First-principles data

a single Ru adatom on the Mo(110) surface whose outermost layer is one-quarter Pd was studied in RPBE (remark: not checked against measurements; the added element's arrangement is assumed), where its hopping diffusion barrier in the easiest direction equals 1.216 eV and its barrier for exchange with a surface atom equals 0.760 eV.